DFT results

When monoclinic InAlS3 [Cc] is calculated with PET-OMAD-S (machine-learned potential), the elastic Debye temperature is 259.8 K.

When orthorhombic In3PAs2 [Imm2] is calculated with DFT (PBE) (remark: doubtful), the elastic Debye temperature is 242.8 K.

We ran SevenNet-0 (machine-learned potential) on InGa2Sb3 [Cm] and found that its elastic Debye temperature is 169.1 K.

We ran DFT (r2SCAN) on cubic Pb4SeS3 [Pm-3m] and found that its elastic Debye temperature is 221.0 K.